First-principles data

compound  space group  theory  photon energy hν at the 1 per micron onset of direct absorption [eV]  computed offset of the absorption onset above the band gap [eV]  photon energy hν at the 10 per micron onset of direct absorption [eV]  optical absorption coefficient for vertical transitions at a wavelength of 589 nm [per μm]  η<sub>max</sub> of an ideal 0.5 μm thick solar cell (direct transitions only) [%]
Mg3FeCr8O16  P1  r²SCAN+U shifted to the HSE06 gap  3.27  0.03  4.55  0.00  2.3
ordered MgTe<sub>0.5</sub>Se<sub>0.5</sub>  Cm  r²SCAN+rVV10 shifted to the HSE06 gap  3.29  0.27  4.42  0.00  2.6
alluaudite-type AgMn<sub>3</sub>(H<sub>2</sub>AsO<sub>4</sub>)(AsO<sub>4</sub>)<sub>2</sub>  -  r²SCAN+U shifted to the HSE06 gap  3.82  0.84  5.34  0.00  0.6
(N<sub>2</sub>H<sub>5</sub>)(H<sub>2</sub>PO<sub>4</sub>)  P2<sub>1</sub>2<sub>1</sub>2<sub>1</sub>  r²SCAN+rVV10 shifted to the HSE06 gap  8.03  0.56  9.13  0.00  0.0
C<sub>6</sub>H<sub>5</sub>FN<sub>2</sub>O<sub>4</sub>  Pc  r²SCAN+rVV10 shifted to the HSE06 gap  4.66  0.04  4.66  0.00  0.0
SnTeO<sub>4</sub>  Pnc2  r²SCAN shifted to the HSE06 gap  3.25  0.32  4.16  0.00  2.3
ZnMn<sub>3</sub>F<sub>8</sub>  C222  r²SCAN+U shifted to the HSE06 gap  5.95  1.32  7.88  0.00  0.0
matlockite (lead chlorofluoride)  P4/nmm  r²SCAN shifted to the HSE06 gap  5.34  0.81  5.42  0.00  0.0
Cs<sub>2</sub>Mg(SeO<sub>4</sub>)<sub>2</sub>·6H<sub>2</sub>O  P2<sub>1</sub>/c  r²SCAN shifted to the HSE06 gap  6.96  0.77  7.42  0.00  0.0
BaH(OH)  P4/nmm  r²SCAN shifted to the HSE06 gap  3.99  0.05  5.35  0.00  0.0
Ba<sub>6</sub>Zn<sub>6</sub>HfS<sub>14</sub>  I4/mcm  r²SCAN shifted to the HSE06 gap  3.13  0.12  3.89  0.00  3.3
CaPb<sub>2</sub>Cl<sub>6</sub>  P4<sub>2</sub>/mnm  r²SCAN+rVV10 shifted to the HSE06 gap  4.93  0.28  5.09  0.00  0.0
C6H4AgNO2  P21/c  r²SCAN+rVV10 shifted to the HSE06 gap  3.74  0.08  4.82  0.00  0.4
Ba<sub>2</sub>OSe  Cmc2<sub>1</sub>  r²SCAN+rVV10 shifted to the HSE06 gap  3.13  0.16  3.81  0.00  3.0
CsYCdCl<sub>6</sub>  P312  r²SCAN+rVV10 shifted to the HSE06 gap  5.84  0.17  6.21  0.00  0.0
Cs<sub>2</sub>RbFe(CN)<sub>6</sub>  P2<sub>1</sub>/c  r²SCAN shifted to the HSE06 gap  3.18  0.06  4.78  0.00  0.5
(Cl<sub>3</sub>)(AsF<sub>6</sub>)  P2<sub>1</sub>/c  r²SCAN+rVV10 shifted to the HSE06 gap  3.98  0.06  4.97  0.00  0.0
HgMn<sub>5</sub>Br<sub>12</sub>  C2/m  r²SCAN+U+rVV10 shifted to the HSE06 gap  3.52  0.31  4.39  0.00  1.4
orthorhombic cesium perchlorate  -  r²SCAN shifted to the HSE06 gap  8.68  0.94  8.85  0.00  0.0
CaMg<sub>14</sub>MnO<sub>16</sub>  Pmmm  r²SCAN+U shifted to the HSE06 gap  5.16  1.57  6.35  0.00  0.0
GdHBrF  R-3m  r²SCAN+rVV10 shifted to the HSE06 gap  5.52  0.09  5.84  0.00  0.0
Sb<sub>2</sub>O<sub>2</sub>S  P2<sub>1</sub>/m  r²SCAN+rVV10 shifted to the HSE06 gap  3.06  0.09  3.78  0.00  3.7
CaCr<sub>2</sub>F<sub>10</sub>  C2  r²SCAN+U shifted to the HSE06 gap  3.51  0.04  5.30  0.00  0.5
YF3  P63/mmc  r²SCAN shifted to the HSE06 gap  9.90  0.11  10.01  0.00  0.0